Calculated properties

With LAK on r2SCAN geometries, we obtain for an O atom (bonded to 2 In, 1 Ga and 1 Zn; 2.95 Å from the defect) at an O vacancy holding one H (charge +1; as H on metal; the missing O was bonded to 1 In, 1 Ga and 1 Zn; nearest metals Ga at 1.7 Å, Zn at 2.1 Å, In at 2.3 Å, Zn at 2.8 Å and Zn at 3.0 Å) in InGaZnO<sub>4</sub> in the amorphous state (remark: such values missed their lab check; a learned potential made the glass) a quadrupole coupling C_Q of ¹⁷O of 3.22 MHz.